Simulation summary

Nb self-diffusion along the Σ5 (210)[001] symmetric tilt grain boundary in bcc Nb was studied in RPBE (remark: the same calculation in r2SCAN missed its lab check), where its migration barrier of the Nb vacancy (along [001]) equals 0.57 eV, its migration barrier of the Nb vacancy (along [1-20]) equals 1.37 eV and its migration barrier of the Nb self-interstitial (along [001]) equals 0.01 eV.